Computed values

tetragonal Cu2CoPt [I-4m2] by DFT (PBEsol) -> K_0 209 GPa
Sc2VAsO8 [I-4m2] by DFT (PBEsol) -> K_0 158 GPa
orthorhombic Zn2Au2Mg3 [Cmmm] by PET-MAD-S 1.6 (machine-learned potential) -> K_0 76 GPa
In2GaBP4 [Pmm2] by r2SCAN meta-GGA -> K_0 85 GPa
hexagonal Al3Cu2NiZr3 [P-62m] by SevenNet-l3i5 (machine-learned potential) -> K_0 118 GPa
rhombohedral GaIn3V [R-3m] by MACE-MPA-0 (machine-learned potential) -> K_0 59 GPa
Sr2ScAgTe4 [P2/m] by PET-OMAD-S (machine-learned potential) -> K_0 44 GPa
orthorhombic MgRb2HF3 [Immm] by DFT (PBEsol) -> K_0 38 GPa
tetragonal AuPtMg2Ba [I4mm] by PET-MAD-S 1.6 (machine-learned potential) -> K_0 57 GPa
tetragonal ZnMgGeSiAs4 [I-4] by r2SCAN meta-GGA -> K_0 68 GPa
tetragonal ZnRu2Cr [P4/mmm] by r2SCAN meta-GGA -> K_0 242 GPa
half-Heusler CoTiAs by HSE06 hybrid DFT -> K_0 190 GPa